First-principles data

Ir(111), with a quarter layer of O in fcc hollows (2×2), surface Ir atom (bonded to 9 Ir, and to C and Al of the adsorbate; 1.1 Å below the adsorbate-free surface's top heavy atom) beside reacted AlMe2Cl (split into CH3AlCl (on Ir and O) and CH3 (on O)), coverage 0.98 per nm² / r2SCAN on r2SCAN+rVV10 geometries (remark: other products may be lower) / ground-state Bader charge of Ir -0.12 e / Bader charge of Ir with the core hole (hole charge included) -0.25 e